Formula & Space group & Theory & Onset of direct absorption at 1 per μm [eV] & Theoretical onset above band gap [eV] & Onset of direct absorption at 10 per μm [eV] & Direct absorption at 589 nm [per μm] & Efficiency of an ideal solar cell 0.5 μm thick by direct absorption [%] \\
\hline
monoclinic Ba$_{3}$(SeO$_{3}$)$_{2}$Br$_{2}$ & C2/c & r2SCAN shifted to the HSE06 gap & 5.65 & 0.09 & 6.08 & 0.00 & 0.0 \\